Simulation summary

crystal; space group; system; method; result
AcSCl(110); F-43m; 12.3 Å thick film; hybrid DFT (HSE06); calculated minimum direct energy gap 4.221 eV
TlCdBr3; Pnma; (001) surface, 22.8 Å film; hybrid DFT (HSE06); calculated minimum direct energy gap 3.897 eV
In2AlPSb2(100); I-4m2; 4.4 Å thick film; hybrid DFT (HSE06); calculated minimum direct energy gap 1.491 eV
Mg3Bi2; -; (0001)-oriented film, thickness ~14 Å, As replacing the outermost Bi atoms; hybrid DFT (HSE06); calculated minimum direct energy gap 0.765 eV
YAgSe2; P-3m1; (11-20) surface, 4.0 Å film; DFT (r2SCAN); calculated minimum direct energy gap 1.821 eV
Pb2STe; R3m; (11-20) surface, 10.6 Å film; r2SCAN+rVV10+SOC; calculated minimum direct energy gap 1.205 eV
Sc2Te3; Immm; (010) surface, 11.5 Å film; hybrid DFT (HSE06); calculated minimum direct energy gap 1.291 eV
RbSr2TaO5; Immm; (100) surface, 8.0 Å film; HSE12s; calculated minimum direct energy gap 3.737 eV
LiCdPSe4(100); I-4; 15.4 Å thick film; DFT (PBEsol); calculated minimum direct energy gap 1.860 eV
Sr2SnS3(001); C2/c; 11.9 Å thick film; HSEsol; calculated minimum direct energy gap 2.580 eV
HfTiSSe3; Pm; two-dimensional structure, 1 layer thick; HISS+SOC; calculated minimum direct energy gap 0.915 eV
CaSn2Se3; C2/m; -; HISS; "calculated minimum direct energy gap 1.156 eV; mh* (harmonic average over directions) 0.150 m0"